First-principles data

Formula	Case	Theory	Remark	Lower limit of log10 of the uptake rate on TiN(100) over that on Si3N4 (150 °C)	Upper limit of log10 of the uptake rate on TiN(100) over that on Si3N4 (150 °C)
clean (100) face of TiN versus amorphous Si$_{3}$N$_{4}$ carrying 4.3 NH$_{2}$ and 4.3 NH groups per square nanometer	initial uptake of (2,4-dimethylpentadienyl)(ethylcyclopentadienyl)ruthenium after the inhibitor aniline (100 Pa; a layer with a one-molecule gap in each cell wherever it stays), precursor partial pressure 10 Pa	transition-state theory on optB88-vdW//r²SCAN+rVV10 (no better than guessing on published processes)	r2SCAN+rVV10 missed its lab check on sticking probabilities; first steps on ideal surfaces, not a film's selectivity; one patch of a glass that a learned potential made; the limits are for a further step that takes 1 s or no time; the slab has a lower form; this approach missed its lab check on selectivity; uptake on Si3N4 may be too low; uptake on TiN(100) is rough	-38.7	-30.7